Calculated properties

Au2Ga2Sn (P63/mmc), (0001) surface / DFT (r2SCAN) / surface energy 0.82 J/m2
Sc2Ge (013) surface (#62) / r2SCAN+rVV10 / surface energy 1.52 J/m2